WSeS [P-6m2, no. 187], CB electrons by r2SCAN with spin–orbit coupling (remark: The undoped crystal's own electrons and holes change the coefficient by 10 μV/K or more up to 10¹⁹ per cm³ at 900 K, and the second set's often at heavier doping and lower temperature too. Those values hang on the gap, and on giving electrons and holes the same relaxation time. r2SCAN usually makes a gap too narrow. HSE06 gives these bands a gap of 0.98 eV) → Seebeck coefficient at 600 K and a carrier concentration of 1e+18 cm⁻³ -564 μV/K, Seebeck coefficient at 600 K and a carrier concentration of 1e+19 cm⁻³ -373 μV/K, Seebeck coefficient at 600 K and a carrier concentration of 1e+20 cm⁻³ -180 μV/K, Seebeck coefficient at 600 K and a carrier concentration of 1e+21 cm⁻³ -74 μV/K
PbCN2 [Pnma], holes by r2SCAN with spin–orbit coupling → Seebeck coefficient at 600 K and a carrier concentration of 1e+18 cm⁻³ 752 μV/K, Seebeck coefficient at 600 K and a carrier concentration of 1e+19 cm⁻³ 554 μV/K, Seebeck coefficient at 600 K and a carrier concentration of 1e+20 cm⁻³ 356 μV/K, Seebeck coefficient at 600 K and a carrier concentration of 1e+21 cm⁻³ 165 μV/K
Sr₂SnTe₂S₂ [P2₁/m, no. 11], hole-type charge carriers by HSE06 with spin–orbit coupling → Seebeck coefficient at 600 K and a carrier concentration of 1e+18 cm⁻³ 502 μV/K, Seebeck coefficient at 600 K and a carrier concentration of 1e+19 cm⁻³ 308 μV/K, Seebeck coefficient at 600 K and a carrier concentration of 1e+20 cm⁻³ 138 μV/K, Seebeck coefficient at 600 K and a carrier concentration of 1e+21 cm⁻³ 32 μV/K
BaMgSiS₄ [P2₁/m, no. 11], CB electrons by HSE06 with spin–orbit coupling → Seebeck coefficient at 600 K and a carrier concentration of 1e+18 cm⁻³ -702 μV/K, Seebeck coefficient at 600 K and a carrier concentration of 1e+19 cm⁻³ -504 μV/K, Seebeck coefficient at 600 K and a carrier concentration of 1e+20 cm⁻³ -308 μV/K, Seebeck coefficient at 600 K and a carrier concentration of 1e+21 cm⁻³ -125 μV/K
PbC4NH5S2 [P-1], electrons by HSE06 with spin–orbit coupling → Seebeck coefficient at 600 K and a carrier concentration of 1e+18 cm⁻³ -720 μV/K, Seebeck coefficient at 600 K and a carrier concentration of 1e+19 cm⁻³ -522 μV/K, Seebeck coefficient at 600 K and a carrier concentration of 1e+20 cm⁻³ -324 μV/K, Seebeck coefficient at 600 K and a carrier concentration of 1e+21 cm⁻³ -126 μV/K
Zn₂SiSe₄ [I-42m, no. 121], CB electrons by HSE06 with spin–orbit coupling → Seebeck coefficient at 600 K and a carrier concentration of 1e+18 cm⁻³ -396 μV/K, Seebeck coefficient at 600 K and a carrier concentration of 1e+19 cm⁻³ -208 μV/K, Seebeck coefficient at 600 K and a carrier concentration of 1e+20 cm⁻³ -75 μV/K
Sc₃OsC₄ [C2/m, no. 12], CB electrons by r2SCAN with spin–orbit coupling (remark: The undoped crystal's own electrons and holes change the coefficient by 10 μV/K or more up to 10²¹ per cm³ at 300 K, up to 10²¹ at 600 K and up to 10²¹ at 900 K, and the second set's often at heavier doping and lower temperature too. Those values, of which some even have their sign reversed, hang on the overlap, and on giving electrons and holes the same relaxation time. r2SCAN can close a real gap. HSE06 gives these bands no gap) → Seebeck coefficient at 600 K and a carrier concentration of 1e+18 cm⁻³ 23 μV/K, Seebeck coefficient at 600 K and a carrier concentration of 1e+19 cm⁻³ 23 μV/K, Seebeck coefficient at 600 K and a carrier concentration of 1e+20 cm⁻³ 23 μV/K, Seebeck coefficient at 600 K and a carrier concentration of 1e+21 cm⁻³ 20 μV/K
Ba(AsF₆)₂ [P1, no. 1], CB electrons by HSE06 with spin–orbit coupling → Seebeck coefficient at 600 K and a carrier concentration of 1e+18 cm⁻³ -568 μV/K, Seebeck coefficient at 600 K and a carrier concentration of 1e+19 cm⁻³ -370 μV/K, Seebeck coefficient at 600 K and a carrier concentration of 1e+20 cm⁻³ -183 μV/K, Seebeck coefficient at 600 K and a carrier concentration of 1e+21 cm⁻³ -46 μV/K